Computed values

Zn3Pt6CoNi2 (C2/m) was studied in DFT-LDA (remark: doubtful: it includes the strain energy of another functional's geometry), where its formation energy equals -0.30 eV/atom.
Within LAK, B2NSb (I-42d) (remark: doubtful: it includes the strain energy of another functional's geometry) is found to have a formation energy of 0.51 eV/atom.